First-principles data

Formula & System & Theory & Remark & Vertical photoluminescence energy for electron capture at charge -1 [eV] \\
\hline
monoclinic HfO$_2$ & Ca at the Hf position (CaHf), total magnetic moment 1 μB for q = -1 and 0 μB for q = -2 & DD-r2SCAN & one charge is never the lowest (negative U); such values missed their lab check & 3.77 \\